Simulation summary

| Compound | Case | Theory | Remark | ω_harm (intensity-weighted mean) [1/cm] |
|---|---|---|---|---|
| α-quartz SiO2(10-10) with a vicinal silanol density of 7.6 nm⁻² | band of the Si-O stretch of OH bonded to Si (the lower in wavenumber of 2 such; 3 modes per cell) at the reacting site before the step O-H* + HfCl4 → O-HfCl3* + HCl, 1.3 nm² cell | rev-vdW-DF2 | such values missed their lab check in r2SCAN+rVV10 | 878 |